First-principles data

## Al5B2P7 (space group Imm2, #44), ε_biax = +1.5% in the (001) plane
DFT (PBEsol) results
mean electron effective mass: 0.35 m_e